With DFT (r2SCAN), we obtain for CaRuBN (space group P4/nmm) a lattice constant a of 3.587 Å, a lattice constant c of 8.027 Å, a density of 5.337 g/cm³, a mean distance to the nearest neighbour of 1.866 Å and a shortest distance between two atoms of 1.375 Å. Calculations on Al2GeSe (space group Pmmm) with SevenNet-0 (machine-learned potential) (remark: doubtful) yield a shear modulus (Hill average) of 29.29 GPa, a Young's modulus (Hill average) of 78.91 GPa, a Poisson's ratio (Hill average) of 0.347, a longitudinal speed of sound in a polycrystal of 5.206 km/s, a transverse speed of sound in a polycrystal of 2.520 km/s and an elastic Debye temperature of 318.8 K.